rhombohedral In₃Ga₂N₄As (space group R3m), +2.25% strain along the [0001] axis, no transverse cell relaxation; DFT-PBEsol; density of electronic states g(E) within roughly 0.2 eV on either side of the Fermi level 0.043 states/eV per atom; strain-induced change in total energy 5.706 meV atom⁻¹; uniaxial normal stress (compression negative) 5.027 GPa
tetragonal ZrIr₂In (space group I4/mmm); hybrid DFT (HSE06); formation energy per atom -0.82 eV atom⁻¹
tetragonal Cs₂ThBr₅I (space group I4mm); PBE0; calculated Eg^dir 5.591 eV
orthorhombic CoPS (space group Pmn2₁), uniaxial [100] strain of +1%; PET-OMat-S (machine-learned potential); lowest zone-center optical phonon frequency (negative if imaginary) 187.8 1/cm
orthorhombic ZrRhPdCu (space group Pmmm); DFT-PBEsol; polycrystalline Poisson's ratio ν (Hill average) 0.303; vL (polycrystal) 5.515 km/s; polycrystalline shear wave velocity 2.934 km/s; Debye temperature from elastic wave velocities 397.9 K
monoclinic BaPbCdO₂Cl₂ (space group Cm), cell parameters taken from SrPbCdO₂Cl₂; DD-r²SCANH; calculated E_gap 4.89 eV
LiTaOsSn (space group F-43m); PET-OMat-S (machine-learned potential); isotropic shear modulus μ (Hill approximation) 82.66 GPa; E_Hill 214.6 GPa; C11 252.7 GPa; C12 139.6 GPa; C44 106.6 GPa; polycrystalline Poisson's ratio ν (Hill average) 0.298
orthorhombic In₅PAs₂Sb₂ (space group Imm2), under +3.6% shear between [100] and [001]; PET-MAD-S 1.6 (machine-learned potential) (remark: without LO-TO splitting); highest phonon wavenumber at q = 0 (without LO–TO splitting) 305 1/cm